Crystal & Symmetry & Theory & Result \\
\hline
Li$_2$TlInCl$_6$ & R-3, No. 148 & r²SCAN+rVV10 shifted to the HSE06 gap & onset of direct absorption at 1 per μm 4.60 eV; calculated onset above band gap 0.08 eV; onset of direct absorption at 10 per μm 4.88 eV; direct absorption at 589 nm 0.00 per μm; efficiency of an ideal solar cell 0.5 μm thick by direct absorption 0.0 % \\
Fe$_{13}$Ge$_2$ & P-1, No. 2 & r²SCAN & field gradient Vzz (Ge) 1.83 ×10²¹ V/m²; field gradient's asymmetry (Ge) 0.19; quadrupole coupling size (Ge) 8.69 MHz; highest NQR line (Ge) 1.44 MHz \\
CaIrGa4 & Cmcm & r²SCAN & states at the Fermi level 0.36 per eV per atom \\
Tl$_2$ZrI$_5$Cl & I4mm, No. 107 & r²SCAN+rVV10 & field gradient Vzz (Tl) 1.49 ×10²¹ V/m²; field gradient's asymmetry (Tl) 0.10; field gradient Vzz (Zr) -7.16 ×10²¹ V/m²; field gradient's asymmetry (Zr) 0.00; quadrupole coupling size (Zr) 30.5 MHz; highest NQR line (Zr) 9.14 MHz \\
C$_{10}$H$_8$CoN$_6$O$_4$S$_2$ & P-1, No. 2 & r²SCAN+rVV10 & electrons per atom (filled shells, N 2p) 2.8; band centre from the valence band top (filled shells, N 2p) -6.44 eV; electrons per atom (filled shells, H 1s) 0.6; band centre from the valence band top (filled shells, H 1s) -7.78 eV; electrons per atom (filled shells, S 3p) 4.3; band centre from the valence band top (filled shells, S 3p) -2.43 eV \\
Cu$_2$P$_3$O$_9$ & C2/m, No. 12 & r²SCAN+U & states at the Fermi level 0.29 per eV per atom \\
V$_5$MnRu$_6$ & Cmmm, No. 65 & r²SCAN & electrons per atom (filled shells, V 3d) 3.8; band centre from the Fermi level (filled shells, V 3d) -2.80 eV; electrons per atom (filled shells, Mn 3d) 5.5; band centre from the Fermi level (filled shells, Mn 3d) -3.11 eV; electrons per atom (filled shells, Ru 4d) 7.3; band centre from the Fermi level (filled shells, Ru 4d) -3.47 eV \\
MgRuSi$_2$ & Cmcm, No. 63 & r²SCAN & volume 15 Å³ per atom \\
SnVI4 & C2/m & r²SCAN+U+rVV10 shifted to the HSE06 gap & calculated onset above band gap 0.13 eV; onset of direct absorption at 10 per μm 3.29 eV; direct absorption at 589 nm 0.00 per μm; efficiency of an ideal solar cell 0.5 μm thick by direct absorption 8.8 % \\
YZrFe$_8$B$_2$ & P6/mmm, No. 191 & r²SCAN+SOC & magnetic anisotropy constant -1.06 MJ/m³; magnetic anisotropy energy -0.13 meV per magnetic atom; spin magnetisation 1.25 T \\
RbLiOsBr$_6$ & P312, No. 149 & r²SCAN+rVV10 & energy above hull 73 meV/atom; cohesive energy 3.13 eV/atom; density 4.33 g/cm³; formation energy with spin-orbit coupling -0.922 eV/atom \\
LaNiIrAs2 & P4/nmm & r²SCAN & bulk modulus 145 GPa \\